First-principles data

[DFT-HSE06] monoclinic NaICl₂ (space group C2/c, no. 15), +2% biaxial strain in the (001) plane, other dimensions held (remark: without LO-TO splitting): ω_max(Γ) = 265 cm-1
[DFT-r2SCAN] AgAlSe2 (space group P3m1), +1.5% uniaxial strain along [1-100] (remark: without LO-TO splitting): ω_max(Γ) = 359 cm-1
[DFT (LDA)] cubic PdRb₂H₆ (space group Fm3̄m, no. 225) (remark: without LO-TO splitting): ω_max(Γ) = 1961 cm-1
[DFT-HSE06] tetragonal CuNiZr (space group I4mm, no. 107) (remark: without LO-TO splitting): ω_max(Γ) = 239 cm-1